Computed values

formula  space group  method  calculated HOMO-LUMO gap [eV]
CuGa2AsS2  I-4m2  HSE06  1.195